{"compound": "C2SiV", "space_group": "R3m", "method": "r2SCAN meta-GGA", "DOS within ~0.4 eV of E_F [states/eV per atom]": 0.442}
{"compound": "Al3CoNi2", "space_group": "P-3m1", "system": "(10-10) slab, 14.0-Å-thick slab", "method": "DFT-LDA", "E_vac − E_F [eV]": 4.52}
{"compound": "ordered Cd0.5Zn0.5O", "space_group": "R3m", "system": "(11-20) slab, 6.9-Å-thick slab", "method": "DFT (PBE)", "electron affinity χ [eV]": 4.82}
{"compound": "B4Fe7Ni", "space_group": "Amm2", "method": "r2SCAN meta-GGA", "DOS within ~0.4 eV of E_F [states/eV per atom]": 0.470, "spin polarization near the Fermi level [%]": -39.03, "maximum atom-resolved spin moment [μB]": 2.523}
{"compound": "hcp Hf", "space_group": "P63/mmc", "system": "(10-10) surface, 21.9 Å film", "method": "DFT (PBEsol)", "DOS within ~0.2 eV of E_F [states/eV per atom]": 1.005}
{"compound": "C", "system": "substitutional phosphorus in a sheet, 2.08% P doping", "method": "r2SCAN meta-GGA", "average distance from the impurity site to the 3 nearest atoms [angstrom]": 1.713, "relative change in area per atom [%]": 0.934}
{"compound": "NbO5Sb", "space_group": "Cc", "method": "DFT (PBE)", "cell parameter a [angstrom]": 13.10, "cell length b [angstrom]": 4.893, "lattice parameter c [angstrom]": 5.517}
{"compound": "Co2NiSi6", "space_group": "P-3m1", "system": "neutral silicon on the cobalt site, 36-atom supercell, elemental reference states", "method": "r2SCAN meta-GGA", "remark": "doubtful: it includes the strain energy of another functional's geometry", "formation energy [eV]": 3.15}
{"compound": "Sc4InN5", "space_group": "I4/mmm", "system": "(110) surface, 6.8 Å film", "method": "WC", "electron affinity χ [eV]": 2.69}
{"compound": "CoNiPt", "space_group": "I4mm", "system": "(1 1 0) slab, 5.6-Å-thick slab", "method": "DFT (PBEsol)", "average nearest-neighbour interatomic distance [angstrom]": 2.435, "extent of the slab's atomic coordinates along the surface normal [angstrom]": 3.789, "minimum atomic pair distance r_min [angstrom]": 2.350}
{"compound": "ordered Ga0.5Al0.5N", "space_group": "Cm", "method": "revPBE+D3", "remark": "doubtful: it includes the strain energy of another functional's geometry", "formation energy per atom [eV per atom]": -1.07}
{"compound": "CaGe2HfMg", "space_group": "Cmmm", "method": "DFT (PBEsol)", "cell parameter a [angstrom]": 9.766, "cell length b [angstrom]": 10.27, "lattice parameter c [angstrom]": 4.025, "ρ_calc [g/cm^3]": 6.386, "average nearest-neighbour interatomic distance [angstrom]": 2.705, "mean nearest-neighbour (NN) distance of hafnium for a coordination number of 6 [angstrom]": 2.851}
{"compound": "In", "space_group": "Im-3m", "system": "(111) surface, 5.5 Å film", "method": "DFT (PBE)", "average nearest-neighbour interatomic distance [angstrom]": 3.194, "extent of the slab's atomic coordinates along the surface normal [angstrom]": 3.236, "minimum atomic pair distance r_min [angstrom]": 3.115}
{"compound": "Cs2MnH6", "space_group": "Fm-3m", "method": "revPBE", "direction-averaged hole mass m_h (harmonic mean) [m₀]": 1.871, "maximum atom-resolved spin moment [μB]": 3.017}
{"compound": "B2S2Te", "space_group": "I41md", "method": "HSE03", "calculated largest spacing between adjacent energy levels near the Fermi level [eV]": 2.493, "calculated energy gap between occupied and unoccupied states [eV]": 2.493}
{"compound": "CGeSi2", "space_group": "R3m", "method": "WC", "calculated energy gap [eV]": 0.00}
{"compound": "ordered In0.625Al0.375P0.25Sb0.75", "space_group": "Pm", "method": "PET-OMat-S (machine-learned potential)", "average volume per atom [Å³ per atom]": 31.2}
{"compound": "BaSnS2", "space_group": "P21/c", "system": "(010) surface, 18.7 Å film", "measured": "bulk BaSnS2 (monoclinic, P21/c): band gap = 2.4 eV", "method": "DFT (PBE)", "calculated energy gap [eV]": 1.80}
{"compound": "ZnSiN2", "space_group": "R3m", "system": "(11-20) surface, 9.2 Å film", "method": "DFT (PBEsol)", "electron affinity χ [eV]": 4.28}
{"compound": "B3N2As", "space_group": "Imm2", "system": "(100) surface, 8.6 Å film", "method": "DFT-LDA", "E_vac − E_VBM [eV]": 5.91}
{"compound": "KLaO6Ti2", "space_group": "Fm-3m", "method": "PBE+U", "remark": "doubtful", "direction-averaged hole mass m_h (harmonic mean) [m₀]": 1.269}
{"compound": "TiNbO4", "space_group": "I-4m2", "system": "(100) surface, 5.9 Å film", "method": "RPBE", "remark": "doubtful: it includes the strain energy of another functional's geometry", "specific surface energy [J m-2]": 0.59}
{"compound": "NbScSi2", "space_group": "Pmn21", "method": "DFT (PBE)", "calculated energy gap [eV]": 0.00}
{"compound": "Al6P3As2Sb", "space_group": "C2", "system": "(100) surface, 18.0 Å film", "method": "DFT (PBEsol)", "specific surface energy [J m-2]": 0.86}